Compound	Symmetry	System	Functional	Remark	Result
cubic indium(III) phosphide	No. 216	strontium incorporated on the indium sublattice	r²SCAN+rVV10 with HSE06 band edges + a polaron self-interaction correction	may be too deep; a charge may not be stable; this method missed its lab check	acceptor ionization energy (-/0) 0.47 eV; (-/0) acceptor level below the conduction band 0.95 eV
CuAu-type InGaAs2	-	arsenic–gallium divacancy, an ordered alloy, in its lowest form at each charge	HSE06	not checked against measurements	(2-/0) transition level above the valence band 0.45 eV; pressure dependence of the (0/-2) level above EV, d(ET − EV)/dP -93 meV/GPa; shift per unit pressure of the (0/-2) trap depth measured from the conduction band edge, EC − ET 197 meV/GPa
extra O atom at an interstitial site inside free-standing monolayer BiOCl	-	-	HSE06	the carrier is lower when delocalised; the same atoms are lower as another defect; such values missed their lab check	acceptor ionization energy (-/0) 3.98 eV; (-/0) acceptor level below the conduction band -0.21 eV; vacuum-referenced (0/-1) charge transition level -4.20 eV
Sb adsorbed on free-standing monolayer 1T-HfS2	-	-	dielectric-dependent range-separated hybrid r²SCAN	depends on the cell's size; such values missed their lab check	acceptor ionization energy (-/0) 2.57 eV; (-/0) acceptor level below the conduction band 0.48 eV; vacuum-referenced (0/-1) charge transition level -4.92 eV
Br on S's site in free-standing monolayer GaS	-	-	dielectric-dependent range-separated hybrid r²SCAN	such values missed their lab check	(0/+) donor level above the valence band 2.70 eV; donor ionization energy (0/+) 1.59 eV; vacuum-referenced (+1/0) charge transition level -4.63 eV; acceptor ionization energy (-/0) 3.03 eV; (-/0) acceptor level below the conduction band 1.27 eV; vacuum-referenced (0/-1) charge transition level -4.31 eV
HfZrO4 (HZO)	No. 65	interstitial boron atom	r²SCAN with HSE06 band edges	a lower state may be missing; the carriers may be the host's own; a charge may not be stable; the host's gap may be too narrow; the carriers probably lie mostly on the host's atoms	(4-/3-) transition level above the valence band 4.81 eV; (4-/3-) transition level below the conduction band 0.49 eV
Cr_S point defect in suspended monolayer 2H-MoS2	-	-	rev-vdW-DF2	such values missed their lab check	(0/+) donor level above the valence band 0.21 eV; donor ionization energy (0/+) 1.52 eV; vacuum-referenced (+1/0) charge transition level -5.95 eV; acceptor ionization energy (-/0) 1.24 eV; (-/0) acceptor level below the conduction band 0.49 eV; vacuum-referenced (0/-1) charge transition level -4.92 eV
4H-silicon carbide	-	iridium incorporated on the silicon sublattice, in its lowest form at each charge	r2SCAN	not checked against measurements	acceptor ionization energy (-/0) 2.02 eV; pressure dependence of the (0/-1) level above EV, d(ET − EV)/dP 5 meV/GPa; shift per unit pressure of the (0/-1) trap depth measured from the conduction band edge, EC − ET -3 meV/GPa
ZnInGaO4 (indium gallium zinc oxide)	No. 160	chromium incorporated on the zinc sublattice	r²SCAN with HSE06 band edges	less sure for a partly filled d or f shell; an unsure finite-size correction; the carriers may be the host's own; a charge may not be stable; the host's gap may be too narrow; this method missed its lab check	(3+/4+) transition level above the valence band 0.36 eV; (3+/4+) transition level below the conduction band 2.66 eV
alpha-aluminum oxide	-	tungsten incorporated on the aluminum sublattice, in its lowest form at each charge	HSE06	not checked against measurements	(0/+) donor level above the valence band 4.30 eV; pressure dependence of the (+1/0) level above EV, d(ET − EV)/dP 6 meV/GPa; shift per unit pressure of the (+1/0) trap depth measured from the conduction band edge, EC − ET 46 meV/GPa
GeAsSe	No. 52	interstitial copper atom	r²SCAN+rVV10 with HSE06 band edges	not converged with the cell's size; a lower state may be missing; less sure for a partly filled d or f shell	(-/+) transition level above the valence band 1.90 eV; (-/+) transition level below the conduction band 0.37 eV
HfSiO4 (hafnium orthosilicate)	No. 141	vacant oxygen site, net spin 1 μB at charge -1 and 0 μB at charge -2	HSE06	one charge is never the lowest (negative U); the spin is unsure	(2-/-) double acceptor level above the valence band 6.30 eV; (2-/-) double acceptor level below the conduction band 0.95 eV